[r²SCAN+rVV10] amorphous SiO2 surface bearing 4.1 OH groups per nm², reaction C6H15OSi* + H* → C6H16OSi at a full inhibitor layer of butyl(dimethylamino)dimethylsilane (bound by SiMe2(nBu)(NMe2) + H* → SiC6H15* + C2H7N; 2.1 per nm²), 1.45 nm² cell (remark: one patch of a glass that a learned potential made; the slab has a lower form): newly formed O-Si bond length in the product = 1.66 angstrom